Computed values

an O vacancy with added F near the interface of monoclinic HfO2(001) on amorphous SiO2 (2.0 Å into the amorphous SiO2 from interface 1) was studied in TASK (remark: one site in one model; one charge is only metastable; the passivant doesn't stay bonded at the defect; the same calculation in HSE06 missed its lab check), where its thermodynamic transition level ε(+1/0) referenced to the valence band maximum of monoclinic HfO₂ equals 5.61 eV.